Within r²SCAN+rVV10, one H2 molecule on free-standing monolayer 1H-MoS2 with two S vacancies, one in each face and as close as they can be (physisorbed) (remark: the molecule can also react with the sheet) is found to have a center-of-mass height h<sub>COM</sub> measured from the sheet midplane of 3.82 Å, a centre-of-mass distance from the centre of the defect measured parallel to the sheet of 0.10 Å, an acute angle between the molecule's axis and the sheet's normal of 36 degrees, a net Bader charge on the molecule of -0.01 e, a closest H(molecule)···Mo(sheet) contact of 3.83 Å and a closest H(molecule)···S(sheet) contact of 3.53 Å.
one NO molecule on a suspended pristine bilayer of hexagonal SiO<sub>2</sub> (in its physisorption well on the way out) was studied in r²SCAN+rVV10, where its center-of-mass height h<sub>COM</sub> measured from the sheet midplane equals 4.34 Å, its angle between the line from the molecule's N to its O and the normal that points away from the sheet equals 49 degrees, its net Bader charge on the molecule equals 0.00 e, its closest N(molecule)···O(sheet) contact equals 3.15 Å, its shortest distance from the molecule's O to the sheet's O equals 3.16 Å and its N-O bond length in the molecule equals 1.158 Å.